First-principles data

RPBE gives interstitial B at the Si-terminated CoSi2(111)/Ta-terminated WC-type TaN(0001) coincidence interface (areal solute density 1/0.86 nm⁻², commensurate 7:12 surface cells, θ = 10.9°, ε(TaN) = -2.2%, -2.2%) (remark: not checked against measurements; an idealized interface, with no sites tried inside the TaN) a segregation energy at the most stable site, relative to an interstitial site in bulk CoSi2 (negative = favourable) of -2.43 eV.
r²SCAN predicts that interstitial F at the coincidence interface of Si-terminated CoSi2(111) with N-terminated wurtzite AlN(000-1) (one solute atom per 1.10 nm², matched at 9:13 surface cells, rotated by 13.9°, AlN strained by 0.7% and 0.7%) (remark: not checked against measurements; an idealized interface, with no sites tried inside the AlN) has a segregation energy at the most stable site, relative to an interstitial site in bulk CoSi2 (negative = favourable) of -3.07 eV.